Calculated properties

Task: estimate the HSE03 result for Y4Ti4Ga3Ge (yttrium titanium gallium germanide) (No. 107).
Answer: calculated E_gap 0.00 eV